DFT results

Sn2Sb2Te4S (space group P-3m1) by HSE06 => calculated band gap 0.57 eV